Simulation summary

Task: estimate the r2SCAN+rVV10 result for the V_Te⁰ defect in PbCdTe2 (lead cadmium telluride) (#166) (Te-rich).
Answer: E_f 2.08 eV

Task: estimate the PBEsol result for the V_Ba⁰ defect in intermetallic Ba3Pt8Tl (#160) (Ba-rich).
Answer: E_f 2.61 eV

Task: estimate the r2SCAN result for the V_O⁰ defect in CuRuO4 (copper ruthenium oxide) (#109) (O-rich).
Answer: E_f 1.03 eV

Task: estimate the r2SCAN result for the V_Sc⁰ defect in intermetallic Sc6TcPd5 (#65) (Sc-rich).
Answer: E_f 2.74 eV

Q: What does r2SCAN+rVV10 give for the V_Zn⁰ defect in Ag2ZnSnTeS3 (#8) (Zn-rich)?
A: The E_f is 2.28 eV.

Task: estimate the r2SCAN result for the V_N⁰ defect in Ca2Fe2Ge2N (#12) (N-rich).
Answer: E_f 2.85 eV

Q: What does HSE06 give for the V_O⁰ defect in BaGeTeO6 (#188) (O-rich)?
A: The E_f is 2.80 eV.

Q: What does HSE06 give for the V_O⁰ defect in LaZrSbO6 (#149) (O-rich)?
A: The E_f is 3.92 eV.

Q: What does r2SCAN+U give for the V_O⁰ defect in SrCo2(AsO4)2 (#110) (O-rich)?
A: The E_f is 2.85 eV.

Q: What does r2SCAN give for the V_O⁰ defect in Sr2GaIrO6 (strontium gallium iridium oxide) (#12) (O-rich)?
A: The E_f is 3.32 eV.

Task: estimate the r2SCAN+rVV10 result for the V_Se⁰ defect in Cu2HgSe3 (copper mercury selenide) (#9) (Se-rich).
Answer: E_f 1.02 eV

Task: estimate the r2SCAN result for the V_N⁰ defect in ScHf5N4 (scandium hafnium nitride) (#12) (N-rich).
Answer: E_f 4.20 eV

Q: What does r2SCAN give for the V_N⁰ defect in Na2ZrN2 (sodium zirconium nitride) (#164) (N-rich)?
A: The E_f is -0.95 eV.

Task: estimate the r2SCAN result for the V_N⁰ defect in ZrTi3N4 (zirconium titanium nitride) (#65) (N-rich).
Answer: E_f 2.98 eV

Q: What does r2SCAN+rVV10 give for the V_Mg⁰ defect in Mg5Te4S (#119) (Mg-rich)?
A: The E_f is 4.22 eV.

Q: What does r2SCAN give for the V_Li⁰ defect in Li7O2Cl3 (#139) (Li-rich)?
A: The E_f is 3.91 eV.

Q: What does r2SCAN+rVV10 give for the V_Bi⁰ defect in BiCoS (bismuth cobalt sulfide) (#198) (Bi-rich)?
A: The E_f is 1.96 eV.

Q: What does r2SCAN+rVV10 give for the V_Te⁰ defect in Rb2CuTaTe4 (rubidium copper tantalum telluride) (#70) (Te-rich)?
A: The E_f is 3.08 eV.

Q: What does r2SCAN give for the V_Al⁰ defect in GaAl3P4 (gallium aluminum phosphide) (#215) (Al-rich)?
A: The E_f is 5.42 eV.

Q: What does HSE06 give for the V_O⁰ defect in CaY2Ge4O12 (#125) (O-rich)?
A: The E_f is 3.65 eV.

Q: What does r2SCAN+U give for the Vac_Si⁰ defect in natisite-type Li2VSiO5 (Si-rich)?
A: The E_f is 7.93 eV.

Q: What does r2SCAN give for the V_Ag⁰ defect in Ag2HgGeTe2S2 (#5) (Ag-rich)?
A: The E_f is 0.47 eV.

Q: What does r2SCAN+rVV10 give for the V_Bi⁰ defect in BiInO2 (bismuth indium oxide) (#166) (Bi-rich)?
A: The E_f is 0.62 eV.

Q: What does r2SCAN give for the V_Au⁰ defect in SrLaAuSi3 (strontium lanthanum gold silicide) (#69) (Au-rich)?
A: The E_f is 1.94 eV.

Task: estimate the r2SCAN result for the V_O⁰ defect in CaTi(BO3)2 (#148) (O-rich).
Answer: E_f 6.43 eV

Task: estimate the r2SCAN result for the V_C⁰ defect in Nb4InAlC2 (niobium indium aluminum carbide) (#187) (C-rich).
Answer: E_f 2.51 eV

Q: What does r2SCAN give for a neutral N vacancy in LiMoN2 (P63/mmc) (N-rich)?
A: The E_f is -1.26 eV.

Task: estimate the r2SCAN result for the V_Se⁰ defect in TlDySe2 (thallium dysprosium selenide) (#166) (Se-rich).
Answer: E_f 4.23 eV

Task: estimate the r2SCAN+rVV10 result for the V_O⁰ defect in Sr2IrO4 (strontium iridium oxide) (#142) (O-rich).
Answer: E_f 3.26 eV

Task: estimate the r2SCAN result for the V_Mg⁰ defect in intermetallic MgIrSn (#62) (Mg-rich).
Answer: E_f 2.08 eV

Task: estimate the r2SCAN+rVV10 result for the V_Au⁰ defect in NdAuSb2 (neodymium gold antimonide) (#129) (Au-rich).
Answer: E_f 0.37 eV

Q: What does r2SCAN give for the V_O⁰ defect in SrCa4O5 (strontium calcium oxide) (#12) (O-rich)?
A: The E_f is 7.18 eV.